Calculated properties

Compound  Symmetry  Functional  Result
Cs3S15Sc7Zr3  Cm  r2SCAN  bulk modulus 46 GPa
CuSi3Sr3Zn2  Cmcm  LDA  crystal density 4.55 g/cm³; energy relative to competing phases 4 meV/atom; density of states at the Fermi energy 0.22 per eV per atom